Simulation summary

- Zn(iPr)2 adsorbed on α-cristobalite SiO2(101) with 4.9 single silanols per nm², adsorbed without dissociation, 0.61/nm²: ωB97M-V//r2SCAN+rVV10 (remark: the same calculation in r2SCAN+rVV10 missed its lab check) adsorption energy, negative when adsorption is favourable -0.79 eV
- gas-phase reaction Mo(NtBu)2(OiPr)2 → Mo(NtBu)2H(OiPr) + Me2CO: transition-state theory on ωB97M-V//PBE0-D3(BJ) (remark: not checked against measurements) log10(k∞/s⁻¹) at 200 °C -2.3, log10(k∞/s⁻¹) at 300 °C 0.6, log10(k∞/s⁻¹) at 400 °C 2.5
- CN on Si-terminated RhSi(011) in the MnP structure, indexed with b < a < c: rev-vdW-DF2 shortest adsorbate-to-substrate C–Si bond distance 1.85 Å, r(C–N) within the adsorbate 1.17 Å
- one added water molecule (whole or as two hydroxyls) in amorphous In-Ga-Zn oxide (In:Ga:Zn = 1:4:1), charge 0, as two hydroxyls, with O bonded to In at 2.10 Å, In at 2.20 Å, and O bonded to Zn at 1.97 Å, In at 2.16 Å: r²SCAN (remark: a learned potential made the glass) highest harmonic vibrational frequency of the defect atoms (host fixed) 3553 cm⁻¹, avg. Bader charge per atom of that O -1.26 e
- NbHI₄···Al(CH₃)₂I product complex formed by gas-phase ligand exchange between NbI₅ and AlH(CH₃)₂, spin multiplicity 1: ωB97X-D3(BJ) entropy with respect to the infinitely separated reactants (298 K, 1 bar) -178.0 J/(mol K), d(I–Al) of the additional bond between the reactants 2.64 Å, Mayer bond order of the additional I–Al bond between the two reactants 0.61, Hirshfeld charge of the first reactant fragment 0.07 e
- dissociation step cyclo[CH(SiI)CHCHCHCH]_ads → Cp_ads + SiI_ads on a δ-Ni₂Si(100) slab terminated by Ni (bulk cell axes b < a < c): rev-vdW-DF2 Si-C bond length in the transition state (breaking bond) 2.79 Å, ν‡ (magnitude of the imaginary frequency, fixed slab) 151 cm⁻¹, net atomic Bader charges summed over the adsorbate in the transition state -0.27 e, E_ZPE(TS) − E_ZPE(IS) -0.07 eV
- monoclinic (P21/c) ZrO2 with Al on 3.12% of the cation sites, Y on 3.12% of the cation sites and compensating vacancies on 1.56% of the O sites, stress-free, one quasi-random Zr30AlYO63 cell: r2SCAN+rVV10 effective coordination number around Al 4.9, mean bond length at Al sites 1.906 Å, effective coordination number around Zr 6.6, mean bond length at Zr sites 2.139 Å, effective coordination number around Y 6.8, mean bond length at Y sites 2.259 Å
- beta-Ga2O3 [C2/m], N on O's site next to N on O's site, charge 0, at a 3-fold site of O, C2h symmetry: HSE06 at r2SCAN's lattice length of the defect's N-N bond 1.521 Å
- non-crystalline In–Ga–Zn oxide with [In]:[Ga]:[Zn] = 5:1:3, O atom (neighbours In at 2.13 Å (which has 6 O), In at 2.16 Å (5 O), In at 2.27 Å (5 O), In at 2.28 Å (6 O)), pristine structure from quench run 4, 1 eV line broadening, absolute energy scale set by the measured peak of ZnO: r2SCAN with a full core hole (remark: not checked against measurements; a learned potential made the glass) cross section at the 1st of 2 maxima in the O K-edge NEXAFS spectrum 1.31 Mb, oxygen K-edge photoabsorption cross section at peak 2 of 2 0.83 Mb
- dissociation AlF* → Al* + F* on Al/Rh-terminated RhAl(110): harmonic transition-state theory on RPBE//rev-vdW-DF2 log10 k_fwd (s⁻¹) at 200 °C -5.8, log10 k_fwd (s⁻¹) at 300 °C -2.6, log10 k_fwd (s⁻¹) at 400 °C -0.3, log10 of the reverse rate constant in s⁻¹ at 300 °C, per site at unit coverages 10.8, log₁₀ of the surface reaction probability per collision from the gas phase at 300 °C 0.0
- stepped 4H-SiC(0001) surface with bilayer steps, H-terminated except at the reaction site, reaction F* + H* → HF(g) (recombinative desorption) at an atom of a step's edge and a top atom bonded to it (C-F and Si-H), surface cell area 2.62 nm²: r2SCAN+rVV10 R(F-H) in the transition-state geometry, new bond 1.18 Å, d(Si–H) at the TS (bond cleaved) 1.82 Å, d(C–F) at the TS (bond cleaved) 1.97 Å, lower bound on the imaginary vibrational wavenumber of the transition state 1507 cm⁻¹
- aqueous [YCl(H2O)7]²⁺, dodecahedral, singlet: ωB97M-V/SMD//B3LYP-D4 with no outer waters Y IAO atomic charge 1.37 e, IAO-derived charge of ligand Cl -0.60 e, average H2O ligand charge (IAO) 0.17 e, IAO partial charge of the most positively charged hydrogen atom 0.437 e
- gas-phase dissociative ionization e⁻ + InMe(OSiMe3) → In(OSiMe3)⁺ + CH3 + 2 e⁻: PBE0-D3(BJ)//ωB97X-D3(BJ) (remark: not checked against measurements) thermochemical reaction threshold ΔE(0 K) 8.91 eV
- gaseous CHFClBr⁻, doublet, in loosely held pieces, anion of: bromochlorofluoromethane: ωB97X-D3(BJ) zero-point energy correction 0.486 eV, ω_min (harmonic) 47 cm⁻¹, highest harmonic frequency ω_max 3004 cm⁻¹
- baddeleyite-type HfO₂, native O interstitial (Oᵢ), charge +1, spin 1/2, about C1 symmetry, nucleus: O with 3 Hf at 2.05 to 2.13 Å and 1 O at 2.30 Å, 2.3 Å from the atom with the most spin: HSE06 ¹⁷O A-tensor eigenvalue of smallest magnitude -5.80 MHz, ¹⁷O HFC principal value Aii (second largest in magnitude) -6.20 MHz, ¹⁷O HFC principal value Aii (greatest in magnitude) -57.0 MHz, core spin-polarisation contribution to A_iso(¹⁷O) 14.3 MHz
- the reaction Ir(MeCp)(chd)* → Ir(cyclo[CH2CHCHCHCHCH])(MeCp)* + H* on Ir(211), chd: 1,3-cyclohexadiene: harmonic transition-state theory on optB88-vdW//rev-vdW-DF2 (remark: the same calculation in rev-vdW-DF2 missed its lab check on barriers; a pose with a barely broken bond is lower; DFT didn't follow the whole path) log10 of the reverse rate constant in s⁻¹ at 300 °C, per site at unit coverages -7.4
- wurtzite GaN with 33.3% Er on the cation sublattice, zero external stress, single Ga₃₂Er₁₆N₄₈ SQS cell, concerted ferroelectric switching via layered hexagonal geometry: r2SCAN+rVV10 anion switching displacement relative to the cations (mean) 1.175 Å, effective charge per anion over the polarization reversal path -3.02 e
- OH occupying one Se site in an unsupported 1T-phase ZrSe₂ monolayer: HSE06 (remark: a carrier spreads over the cell; such sites, shapes and spins missed their lab check) M_tot (spin only, q = 0) 1 μB
- wurtzite Al₀.₆₇Sc₀.₃₃N with 25% Ga on the cation sublattice, stress-free, Al₂₀Sc₁₆Ga₁₂N₄₈ SQS supercell, one configuration: r2SCAN+rVV10 piezoelectrically stiffened longitudinal sound velocity along the c axis 8.05 km s⁻¹
- gaseous InCl(NH2)2, name: diamidochloroindium: PBE0-D3(BJ)//ωB97X-D3(BJ) (remark: not checked against measurements) IP_vert 9.21 eV, AIE 8.79 eV, EA_vert 0.23 eV, electron affinity E(optimized neutral) − E(optimized anion) 1.12 eV, anion VDE 2.19 eV
- gas-phase dissociative ionization e⁻ + Ru(C2Me2)(CO)3 → Ru(CO)3⁺ + MeC≡CMe + 2 e⁻, C2Me2: 2-butyne: PBE0-D3(BJ)//ωB97X-D3(BJ) (remark: not checked against measurements) thermochemical reaction threshold ΔE(0 K) 9.47 eV
- gas-phase reaction Co(acac)2 → Co(acac)(CH3) + CH3C(O)CHCO, acac: acetylacetonate: ωB97M-V//PBE0-D3(BJ) (remark: this method missed its lab check on main-group barriers; the saddle lies below the separated products; a bond opens before this saddle, over an unknown barrier) transition-state enthalpy relative to reactants at 298 K, one step 250.3 kJ mol⁻¹
- bare W(110) vs. a-SiO₂ (4.1 OH/nm²), initial uptake of tetraisopropoxohafnium after the inhibitor acetylacetone (enol) (100 Pa; a layer with a one-molecule gap in each cell wherever it stays), precursor pressure at the surface 10 Pa: transition-state theory on rev-vdW-DF2//r2SCAN+rVV10 (no better than guessing on published processes) (remark: this method missed its lab check on sticking probabilities; first steps on ideal surfaces, not a film's selectivity; one patch of a glass that a learned potential made; the limits are for a further step that takes 1 s or no time; the slab has a lower form; this approach missed its lab check on selectivity; uptake on W(110) is rough) lower bound on the uptake rate on W(110) relative to that on SiO₂ at 150 °C, as log10 -10.1, lower bound on the uptake rate on W(110) relative to that on SiO₂ at 250 °C, as log10 -12.5, lower bound on the uptake rate on W(110) relative to that on SiO₂ at 350 °C, as log10 -13.9, upper bound on log10 of the uptake-rate ratio, W(110) to SiO₂, at 150 °C -0.4, upper bound on log10 of the uptake-rate ratio, W(110) to SiO₂, at 250 °C -2.0, upper bound on log10 of the uptake-rate ratio, W(110) to SiO₂, at 350 °C -3.1
- TiSi₂ [Cmcm, orthorhombic], freestanding 0.55-nm-diameter nanowire oriented along the [001] direction, 6-atom Ti₂Si₄ repeat unit, axial transport at 300 K: RPBE on rescaled r2SCAN geometries (remark: not checked against measurements) ballistic conductance at -0.2 eV relative to the Fermi level 2.57 G₀, ballistic conductance at -0.1 eV relative to the Fermi level 2.83 G₀, ballistic conductance at +0.1 eV relative to the Fermi level 1.92 G₀, ballistic conductance at +0.2 eV relative to the Fermi level 1.52 G₀
- two-atom system of uncharged Be and I in free space, lowest-lying state found, unrestricted orbitals: scalar-relativistic r2SCAN (remark: the basis may hold a barely bound electron too tightly) expectation value of the total spin-squared operator S² at r = 0.3 Å 0.75
- aqueous conversion of [Cu(C3H2O4)(H2O)2]⁻ (T-shaped, singlet, ligand bound by 1 carboxyl O) to [Cu(C3H2O4)(H2O)]⁻ (T-shaped, singlet, ligand bound by 2 carboxyl O), balanced by liquid water; ligand, in any protonation state: malonate: ωB97M-V/SMD//B3LYP-D4 with 12 explicit outer waters and a learned potential's vibrations (remark: not checked against measurements; unsure by about 10 kJ/mol) standard Gibbs energy change (ΔG°, 25 °C) 10.0 kJ mol⁻¹
- Mo₃₀Si₄₅O₂₅ with an amorphous structure, quenched from the melt: r2SCAN on PBEsol geometries (remark: its elements have begun to separate, so it may depend on the cell's size; a learned potential made the glass) approximate molybdenum share of the summed partial densities of states at the Fermi energy 89 %, approximate silicon share of the summed partial densities of states at the Fermi energy 9 %, approximate oxygen share of the summed partial densities of states at the Fermi energy 2 %
- rutile cell of 8 TiO₂ formula units with 2 Ti replaced with Al and 1 O atom removed, SnO₂-clamped (110) epitaxial film, most stable arrangement identified, space group P1, ideal rutile axis convention with a ≤ b: LDA (remark: the same calculation in PBEsol on the r2SCAN+rVV10 structure missed its lab check) ε∞,aa 5.20, optical dielectric constant along the b axis 5.46, high-frequency dielectric constant along c 5.88
- aqueous cleavage of the Si-O bond of Si(OSi(OH)3)F2-OSi(OH)3 (a cluster model of SiO2) by water, extra explicit H2O: 3, medium: pure water, mechanism: associative: PBE0-D3(BJ)/SMD//B3LYP-D4 (remark: this method missed its lab check) G(reactant complex) − G(separated reactants) at 25 °C -8.6 kJ mol⁻¹, relative Gibbs energy of TS1 (Si-O formation, 25 °C, separated reactants taken as zero) 20.4 kJ mol⁻¹, G_rel of the 1st intermediate (adduct, T = 25 °C, referenced to separated reactants) 20.8 kJ mol⁻¹, G(INT2, adduct) − G(separated reactants) at 25 °C 27.0 kJ mol⁻¹, ΔG‡ for Si-O cleavage with H transfer via TS3 measured from the separated reactants at 25 °C 35.3 kJ mol⁻¹, ΔG of the product complex vs. separated reactants (25 °C) 3.2 kJ mol⁻¹
- the gas-phase dissociative ionization e⁻ + SiH2ClBr → SiHClBr + H⁺ + 2 e⁻: ωB97M-V//ωB97X-D3(BJ) (remark: not checked against measurements) thermochemical reaction threshold ΔE(0 K) 17.31 eV
- the gas-phase ligand exchange SiH2I2 + Zn(C2H5)2 → SiH2ICH2CH3 + Zn(C2H5)I: ωB97X-D3(BJ) change in entropy from reactants to products at 298 K and 1 bar 0.7 J/(mol K), reaction zero-point energy change ΔE_ZPE 3.7 kJ mol⁻¹
- two-atom system of uncharged K and Sr in free space, lowest-lying state found, measured from the free-atom dissociation limit: scalar-relativistic CCSD(T) (remark: not checked against measurements) pair potential V(r) at r = 4 Å -0.056 eV